Calculated properties

[r²SCAN+D3(BJ)] Nb2CS2 [R-3m]: formation energy = -1.10 eV/atom